{"compound": "TlBiGeTe3", "space_group": "P-3m1", "method": "r2SCAN+rVV10", "volume per atom [Å^3/atom]": 32.0}